Computed values

[r2SCAN meta-GGA] diffusion of the interstitial N along the coincidence interface of Si-terminated NiSi2(111) with Ti-terminated TiN(111), coincidence-site match of 7:12 surface cells, θ = 10.9°, TiN strain -2.8%, -2.8% (remark: this method missed its lab check; an idealized interface): E_seg relative to the same defect in bulk NiSi2 (negative = bound) = -2.28 eV